compound	space group	case	functional	density of electronic states g(E) within roughly 0.4 eV on either side of the Fermi level [states/eV per atom]	spin polarization around the Fermi energy [%]	net spin magnetic moment per cell [μB]	highest spin magnetic moment among all atomic sites [μB]
cubic IrCo$_7$	Fm$\bar{3}$m, no. 225	Cu on the Co site ($\mathrm{Cu_{Co}}$) (next to 12 Co), on 1 of 28 sublattice sites	DFT-r2SCAN	0.753	-62.50	54.46	1.967